Calculated properties

| compound | case | theory | remark | isotropic ²⁹Si hyperfine coupling a [MHz] | axial ²⁹Si hyperfine coupling b (A∥ = a + 2b) [MHz] |
|---|---|---|---|---|---|
| 4H-silicon carbide | complex formed by a vanadium dopant on a Si site and the C vacancy, 4H polytype, charge +1, spin 1, on the hexagonal site of C and the hexagonal site of Si, about C3v symmetry, nucleus: Si with 4 C at 1.88 to 1.89 Å, 3.28 Å from the atom with the most spin, mean of 3 alike | PBEsol on HSE06 geometries | the isotropic part lacks core polarization | -9.22 | -0.63 |
| diamond cubic silicon | complex formed by Zn on a lattice site and interstitial Ni, charge -1, spin 1/2, about Cs symmetry, nucleus: Si with 4 Si at 2.36 Å, 5.88 Å from the atom with the most spin, mean of 2 alike | HSE06 | the isotropic part lacks core polarization | -17.1 | -2.14 |